DFT results

r2SCAN predicts that a Pd atom occupying a Cu lattice site in Ag2CuSn (space group P4/mmm) (1-in-8 replacement) has a lattice parameter a of 4.030 Å, a lattice constant c of 4.286 Å, an average distance from the dopant site to its 12 nearest neighbors of 2.934 Å and an atomic volume change ΔΩ/Ω_0 of 0.330 %.
HSE06 predicts that the (010) facet of ordered PbSe0.5Te0.5 (space group C2/m) (11.1 Å thick layer) has a γ_surf of 0.4 J/m^2.
r2SCAN gives a Pt atom occupying a Co lattice site in A15 V3Co (1-in-8 replacement) a lattice parameter a of 4.639 Å, an average distance from the dopant site to its 12 nearest neighbors of 2.644 Å and an atomic volume change ΔΩ/Ω_0 of 1.502 %.
r2SCAN gives a neutral Cu monovacancy (next to 8 Al and 3 Cu) in Ni2Cu4Al9 (space group P-3m1) (45-atom supercell, referenced to the pure elements) a formation energy E_f of 0.8 eV.
HSE06 predicts that a Co atom occupying a Pt lattice site in Zr2Pt2AlBi (space group Fdd2) (1-in-8 replacement) (remark: doubtful: it includes the strain energy of another functional's geometry) has a substitutional energy of 2.9 eV.
HSE03 predicts that Mn2Fe4CoNi4Pd (space group Pmm2) has a density of states within about 0.4 eV of the Fermi energy of 0.393 states/eV per atom, a spin polarisation in the vicinity of the Fermi level of -45.08 % and a highest spin moment of any atom of 3.959 μB.
PET-OMat-S (machine-learned potential) predicts that Mn4Fe2PtNi3 (space group P4mm) has an elastic constant C44 of 111.2 GPa and a Hill-averaged Poisson ratio of 0.369.
PBEsol predicts that Mg2VO3 (space group Immm) has a calculated largest gap near E_F of 1.067 eV and a calculated energy gap between occupied and unoccupied states of 1.067 eV.
LDA gives an Y atom occupying a Hf lattice site in half-Heusler HfIrSb (space group F-43m) (1-in-16 replacement) (remark: doubtful: it includes the strain energy of another functional's geometry) a substitutional energy of 0.3 eV.
PET-OMat-S (machine-learned potential) gives the (110) facet of TiNbV (space group P4/nmm) (4.5 Å thick layer) a γ_surf of 1.9 J/m^2.
HISS gives a neutral F monovacancy (next to 1 Sc and 1 Sn) in ScSnF5 (space group C2/c) (periodic cell with 28 atoms) a calculated largest gap near E_F of 2.700 eV, a calculated energy gap between occupied and unoccupied states of 1.854 eV, a total spin magnetic moment of the cell of 1 μB and a highest spin moment of any atom of 0.135 μB.
r²SCAN+D3(BJ) gives the (10-11) facet of CuAl4 (space group R-3m) (12.1 Å thick layer) a density of states within about 0.2 eV of the Fermi energy of 0.323 states/eV per atom.
PBEsol+DMFT predicts that VPd5As (space group P4/mmm) has a maximum dynamically screened moment of a d shell in the paramagnetic state of 2.336 μB and a max. instantaneous d moment of 2.743 μB.
r2SCAN gives a Cr atom occupying an Al lattice site in FeSi-type PtAl (1-in-16 replacement) a density of states within about 0.4 eV of the Fermi energy of 0.257 states/eV per atom, a spin polarisation in the vicinity of the Fermi level of 25.87 %, a total spin magnetic moment of the cell of 2.933 μB and a highest spin moment of any atom of 3.281 μB.
HSE12s+SOC predicts that the (0001) surface of YbAl2Ge2 (space group P-3m1) (6.7 Å film) (remark: doubtful: it includes the strain energy of another functional's geometry) has a γ_surf of 0.8 J/m^2.
HSE06 gives the (111) facet of RhNi3 (space group Pm-3m) (4.1 Å thick layer) (remark: doubtful: the run may have ended in a false, metastable or unconverged electronic or spin state) a total magnetic moment per atom of 1.1 μB/atom.
r2SCAN gives a Zr atom occupying a Nb lattice site (4-fold site) in Nb3S (space group C2) (1-in-24 replacement) a lattice parameter a of 11.46 Å, a b-axis length of 10.37 Å, a lattice constant c of 4.885 Å, an average distance from the dopant site to its 4 nearest neighbors of 2.619 Å and an atomic volume change ΔΩ/Ω_0 of 0.752 %.
WC gives a neutral H interstitial in Ba2MgSeO6 (space group Fm-3m) (40-atom cell) a total spin magnetic moment of the cell of 0.925 μB and a highest spin moment of any atom of 0.158 μB.
PBEsol predicts that Nb8Ni3Pt (space group C2/m) has an average volume per atom of 15 Å^3/atom.
vdW-DF-cx predicts that InGa2AlSb4 (space group C2) has a calculated energy gap between occupied and unoccupied states of 0.018 eV.
r2SCAN predicts that the (10-10) facet of TiV2 (space group P63/mmc) (13.0 Å thick layer) has a work function Φ of 4.0 eV.
optB88-vdW predicts that the (100) facet of CuAsSe (space group Pnma) (11.6 Å thick layer) has a work function Φ of 4.4 eV.
r2SCAN predicts that Br substituting for S (5-fold site) in Mn2SnS4 (space group Cmmm) (1 in 16) (remark: doubtful) has a total spin magnetic moment of the cell of 0.000 μB and a highest spin moment of any atom of 4.436 μB.
r2SCAN predicts that the (11-20) facet of RbNiInCl6 (space group P312) (12.7 Å thick layer) has a total magnetic moment per atom of 0.2 μB/atom.